Simulation summary

Crystal  Space group  System  Theory  Result
Pt3AuZn4  P4/mmm  -  r²SCAN  cell length a 2.870 Å; lattice constant c 14.12 Å; theoretical density 14.90 g/cm^3; mean nearest-neighbour (NN) spacing 2.665 Å; separation of the closest pair of atoms 2.639 Å
Cd3HgS3Te  Pmm2, #25  substitutional Bi on the S site (Bi_{S}) (site 2 of 3), 1 out of 12  r²SCAN  cell length a 4.333 Å; cell parameter along the b axis 4.258 Å; lattice constant c 12.32 Å; average distance from the impurity site to the 4 nearest atoms 2.785 Å; relative change in volume per atom 2.447 %
Ca2Zn3In  Cm, #8  substitutional Ga on the In site (Ga_{In}), 1 out of 4  r²SCAN  cell length a 10.68 Å; cell parameter along the b axis 4.550 Å; lattice constant c 7.374 Å; average distance from the impurity site to the 10 nearest atoms 2.992 Å; relative change in volume per atom -1.744 %
Ag2TeS2Se  Cc  Bi substituting for Te, 1 in 8  r²SCAN  cell length a 6.989 Å; cell parameter along the b axis 11.74 Å; lattice constant c 7.839 Å; average distance from the impurity site to the 3 nearest atoms 2.621 Å; relative change in volume per atom -1.751 %
ScHfCuGa  F-43m  -  r²SCAN  cell length a 6.552 Å
Ag4CuIn  Amm2, #38  -  r²SCAN  cell length a 4.691 Å; cell parameter along the b axis 2.976 Å; lattice constant c 14.75 Å; theoretical density 9.832 g/cm^3; mean nearest-neighbour (NN) spacing 2.788 Å; separation of the closest pair of atoms 2.750 Å
RbK2Bi  P-6m2, #187  substitutional Ba on the K site (Ba_{K}) (next to 3 Bi and 6 K), 1 out of 12  r²SCAN  cell length a 6.227 Å; lattice constant c 11.36 Å; average distance from the impurity site to the 9 nearest atoms 3.954 Å; relative change in volume per atom 0.863 %
BeHg3S4  P-43m  -  HSE06  cell length a 5.646 Å; theoretical density 6.819 g/cm^3; mean nearest-neighbour (NN) spacing 2.301 Å; average distance between Be and its 4 nearest neighbours 2.145 Å
Ta8VN9  R3m, #160  two dopants in close proximity  r²SCAN  cell length a 8.756 Å; lattice constant c 17.17 Å; shortest V–V distance 2.798 Å
Ge11Si5  P3m1, #156  -  r²SCAN  cell length a 3.947 Å; lattice constant c 25.93 Å
LaHCl2  P63/mmc, #194  -  r2SCAN+D3(BJ)  cell length a 4.035 Å; lattice constant c 12.90 Å
Sc4Ir2PdZn  R-3m, #166  -  r²SCAN  cell length a 4.600 Å; lattice constant c 22.57 Å
PbCdSeTe  P1  -  rVV10  cell length a 4.477 Å; cell parameter along the b axis 9.910 Å; lattice constant c 10.18 Å
L10 NbIr  -  substitutional Al on the Ir site (Al_{Ir}), 1 out of 16  r²SCAN  cell length a 2.855 Å; lattice constant c 3.897 Å; average distance from the impurity site to the 12 nearest atoms 2.863 Å; relative change in volume per atom 0.276 %
Zr2Pd9Ag  P4/mmm, #123  substitutional Co on the Pd site (Co_{Pd}) (site 3 of 4), 1 out of 18  GGA-PBEsol  cell length a 3.948 Å; lattice constant c 11.80 Å; average distance from the impurity site to the 12 nearest atoms 2.757 Å; relative change in volume per atom -0.917 %
Nb2FePd  P4/mmm, #123  -  r²SCAN  cell length a 2.825 Å; lattice constant c 7.535 Å
Mg4Zn3  P6/mmm, #191  -  r²SCAN  cell length a 5.142 Å; lattice constant c 5.581 Å
Ta5Mo  P4/mmm, #123  -  r²SCAN  cell length a 3.262 Å; lattice constant c 9.906 Å
Heusler MnCo2Sn  -  substitutional Ga on the Sn site (Ga_{Sn}), with 25% gallium  GGA-PBEsol  cell length a 5.836 Å; average distance from the impurity site to the 8 nearest atoms 2.455 Å; relative change in volume per atom -3.250 %
MgSe2  R-3m, #166  -  r²SCAN  cell length a 4.168 Å; lattice constant c 14.78 Å
Mo2S3Se  P-6m2, #187  substitutional Te on the S site (Te_{S}) (site 3 of 3), 1 out of 18  r2SCAN+D3(BJ)  cell length a 3.213 Å; lattice constant c 25.32 Å; average distance from the impurity site to the 3 nearest atoms 2.700 Å; relative change in volume per atom 2.021 %
TaNi6Ga  P4/mmm, #123  -  r²SCAN  cell length a 3.599 Å; lattice constant c 7.108 Å
Ti4TaAl2C3  R3m, #160  substitutional S on the C site (S_{C}) (site 3 of 3), 1 out of 12  r²SCAN  cell length a 3.094 Å; lattice constant c 48.60 Å; average distance from the impurity site to the 6 nearest atoms 2.271 Å; relative change in volume per atom 1.438 %
CoB2SnO6  R-3, #148  substitutional Bi on the Sn site (Bi_{Sn}), 1 out of 4  r²SCAN  cell length a 4.747 Å; lattice constant c 15.16 Å; average distance from the impurity site to the 6 nearest atoms 2.325 Å; relative change in volume per atom 2.691 %
Ba2SrCr2O8  R3m, #160  -  r²SCAN  cell length a 5.679 Å; lattice constant c 20.97 Å
Zr2Pt2GaSb  Fdd2, #43  substitutional As on the Sb site (As_{Sb}), 1 out of 4  r²SCAN  cell length a 8.856 Å; cell parameter along the b axis 8.859 Å; lattice constant c 12.53 Å; average distance from the impurity site to the 4 nearest atoms 2.707 Å; relative change in volume per atom -1.197 %
AgCu2  Fd-3m, #227  substitutional In on the Ag site (In_{Ag}), 1 out of 8  r²SCAN  cell length a 6.899 Å; average distance from the impurity site to the 16 nearest atoms 2.909 Å; relative change in volume per atom 1.006 %
Sc4NS  C2/m, #12  -  r²SCAN  cell length a 10.97 Å; cell parameter along the b axis 3.379 Å; lattice constant c 6.052 Å; theoretical density 3.394 g/cm^3; mean nearest-neighbour (NN) spacing 2.285 Å; lattice angle β of the conventional cell 99.76 deg
La2AuGe  P4/mmm, #123  substitutional In on the Au site (In_{Au}), 1 out of 8  GGA-PBEsol  cell length a 3.653 Å; lattice constant c 7.666 Å; average distance from the impurity site to the 8 nearest atoms 3.333 Å; relative change in volume per atom 1.027 %
InGaSSe  Pmn21  -  GGA-PBEsol  cell length a 3.884 Å; cell parameter along the b axis 4.525 Å; lattice constant c 10.34 Å; theoretical density 5.404 g/cm^3; mean nearest-neighbour (NN) spacing 2.423 Å; separation of the closest pair of atoms 2.317 Å
WMoGe2  P-6m2, #187  -  r²SCAN  cell length a 3.208 Å; lattice constant c 7.108 Å; theoretical density 11.14 g/cm^3; mean nearest-neighbour (NN) spacing 2.562 Å; separation of the closest pair of atoms 2.557 Å
Nb3WMo2Co7  R3m, #160  substitutional vanadium on the Mo site (8-fold site), 1 out of 8  GGA-PBEsol  cell length a 4.742 Å; lattice constant c 25.40 Å; average distance from the impurity site to the 8 nearest atoms 2.570 Å; relative change in volume per atom -0.348 %